Calculated properties

- Pd2AuIn (P4/mmm), (111) surface: DFT-r2SCAN surface energy 1.17 J/m²
- trigonal VBO4 (P3_121, #152): r2SCAN+U bulk modulus 37 GPa
- (1 1 0)-oriented cubic Pd2TaGa surface (Fm-3m, #225): DFT-r2SCAN surface energy 1.71 J/m²
- Na3AsTe3 (P213): r2SCAN+rVV10 formation energy -0.72 eV per atom
- orthorhombic Ni9Si (Cmmm, #65): DFT-r2SCAN resistivity times mean free path 8.8 10⁻¹⁶ Ω m², resistivity times mean free path, along the best axis 7.5 10⁻¹⁶ Ω m², resistivity times mean free path, along the worst axis 12.9 10⁻¹⁶ Ω m², spin polarisation of the current, negative for the minority spin 38 %
- LiIn2Al2As3Se2 (I-4m2), (001) surface: r2SCAN+rVV10 ionization energy 4.46 eV
- B2 MnNi: DFT-r2SCAN root-mean-square Fermi velocity 6.19 10⁵ m/s, plasma frequency along a 6.34 eV, plasma frequency along b 6.34 eV, plasma frequency along c 6.34 eV
- rhombohedral Al2S3 (R32, #155): vdW-DF3-opt2 formation energy -1.12 eV per atom; vs experimental value: Al2S3 (P61): formation enthalpy = -724 kJ/mol (single crystal, 298 K)
- (10-11)-oriented trigonal SrZn2P2 surface (P-3m1, #164): DFT-r2SCAN surface energy 0.48 J/m²
- hexagonal Lu2ZnSe4 (P6_3mc, #186): DFT-r2SCAN volume 25.8 Å³ per atom
- IrPb (P63/mmc): DFT-PBEsol magnetic moment 0.00 μB per atom
- tetragonal Nb5Au2 (I4/mmm, #139): DFT-r2SCAN formation energy -0.12 eV per atom
- Bi2MgO6 (I4/m): DFT-HSE06 calculated band gap 2.10 eV; vs experimental value: Bi2MgO6 (P42/mnm): optical gap = 1.61 eV (diffuse reflectance)
- Sc2Pt5Al (Pbam): DFT-r2SCAN bulk modulus 194 GPa
- triclinic AuTi15O32 (P-1, #2): DFT-r2SCAN shear modulus 101 GPa, Young's modulus 260 GPa
- B1 ZnO: DFT-HSE06 calculated band gap 2.72 eV; vs experimental value: ZnO (phase not stated): band gap = 3.4 eV (bulk, experimental value)
- triclinic La10Mg4Sn5O30 (P-1, #2): DFT-r2SCAN formation energy -2.93 eV per atom
- orthorhombic CaLaCoCuGe2N2 (Pmm2, #25): DFT-r2SCAN density 6.27 g/cm³, energy above competing phases 33 meV/atom, cohesive energy 4.71 eV/atom, states at Fermi level 0.25 per eV per atom
- Mg2MnN2 (C2/m): DFT-HSE06 calculated band gap 0.72 eV
- Tb2Ni2O7 (Fd-3m): DFT-r2SCAN shear modulus 114 GPa, Young's modulus 289 GPa
- tetragonal RbBaZrNbO6 (P4_2/mmc, #131): DFT-r2SCAN volume 14.1 Å³ per atom
- hexagonal BaGaC3 (P6/mmm, #191): r2SCAN+rVV10 density 4.86 g/cm³, energy above competing phases -24 meV/atom, cohesive energy 5.99 eV/atom, states at Fermi level 0.33 per eV per atom
- monoclinic Sc4SiTe3 (P2/c, #13): DFT-r2SCAN formation energy -1.24 eV per atom
- cubic Cs2Ge2Se5 (P-43m, #215): r2SCAN+rVV10 electrons' least distance to the next band, among the states near their edge 0.27 eV, electron mass in the lightest direction 0.68 mₑ, electron mass in the heaviest direction 0.68 mₑ, distance from the electrons' edge to the other spin's 0.00 eV, electrons' distance to the next band at their edge 0.85 eV, holes' least distance to the next band, among the states near their edge 0.00 eV